{"formula": "the gas-phase dissociative ionization e⁻ + MeCp → C6H6 (SMILES CC1=CC=C[C]1) + H⁺ + 2 e⁻", "case": "parent molecule: methylcyclopentadienyl radical", "xc": "r²SCAN-D4//ωB97X-D3(BJ)", "remark": "not checked against measurements", "thermochemical onset at 0 K [eV]": 18.29}